First-principles data

Within r²SCAN+rVV10 with HSE06 band edges, Fe at the Zn position (FeZn) in TeZn (using elemental reference phases for the atomic chemical potentials) (remark: not checked against measurements) is found to have a defect formation energy E^f for a mid-gap Fermi level of 1.30 eV and a thermodynamically stable charge state at E$_F$ = E$_{VBM}$ + E$_g$/2 of 0.00 e.
Within ωB97M-V//ωB97X-D3(BJ), gaseous (CH3)2CC(OH)CHC(O)C(CH3)3 (remark: not checked against measurements) is found to have an adiabatic ionization energy (rearranged cation) of 5.64 eV.